Simulation summary

## Pb₅Sn₅S₆Te₄ (Cm), +1.2% biaxial strain in the (100) plane
GGA-PBEsol results
a-axis length: 30.47 Å
unit cell dimension b: 4.324 Å
lattice constant c: 8.739 Å
mass density: 6.781 g cm⁻³
average nearest-neighbor distance ⟨dNN⟩: 2.882 Å
shortest Te–X distance (X in the first shell): 3.036 Å

## BaSrZr₂O₆ (P4/mmm), at 6 GPa
GW (G0W0 from PBE) results
theoretical direct gap Eg,dir: 4.911 eV

## YScAlN₃ (Imm2)
DFT-LDA results
volume: 11.2 Å³/atom

## In4Se3S (P3m1)
PBE+D3(BJ) results
remark: without LO-TO splitting
maximum zone-center phonon frequency (no LO-TO splitting): 259 cm^-1

## ordered W₀.₅Mo₀.₅S₂ (P6̄m2), +1% biaxial strain in the (0001) plane
PBE+D3(BJ) results
strain energy: 2.907 meV per atom
average in-plane stress (tensile positive): 2.829 GPa

## alpha-quartz silica
BKS (force field) results
K0: 41 GPa
expt.: bulk modulus = 36 GPa (quartz, 298 K)

## pyrochlore calcium pyrotantalate, +1.5% biaxial strain in the (111) plane
HSE06@PBE results
theoretical direct gap Eg,dir: 4.278 eV

## ordered InP₀.₈₇₅As₀.₁₂₅ (Cm)
r²SCAN results
shortest P–X distance (X in the first shell): 2.550 Å
longest P–neighbour distance in the first coordination sphere: 2.567 Å

## In4PAs2Sb (Pm)
GGA-PBE results
remark: doubtful
elastic Debye temperature θD: 229.8 K

## TaCo₂Cu (P3m1)
MACE-MPA-0 (machine-learned potential) results
lowest zone-center optical phonon frequency (negative if imaginary): 56.23 cm^-1

## Ti₈CN₇ (Cmmm), +3% biaxial strain in the (001) plane, other dimensions held
GGA-PBEsol results
near-Fermi-level density of states (DOS, window half-width ≈ 0.4 eV): 0.423 states/eV per atom

## PtNiGe (Pm), -1.6% biaxial strain in the (010) plane
MS2 results
theoretical electronic band gap: 0.00 eV